{"formula": "low-density amorphous InGaZnO4 (5.53 g/cm³)", "case": "In atom (bonded to 5 O; to 6 O without the defect; 2.58 Å from the defect) at an O vacancy holding one H (charge +1; as H on metal; the missing O was bonded to 2 In, 1 Ga and 1 Zn; nearest metals Ga at 1.7 Å, Zn at 2.0 Å, In at 2.6 Å, In at 2.9 Å and Ga at 3.2 Å)", "xc": "DFT-r2SCAN", "remark": "not checked against measurements; a learned potential made the glass; without the cell's charged background, about 0.2 eV higher per unit of positive charge; with the core hole its sign may differ", "initial-state In 1s binding-energy shift (relative to its element's mean in the defect-free film) [eV]": 0.50, "initial-state In 1s binding-energy shift (relative to the same atom without the defect) [eV]": 0.32}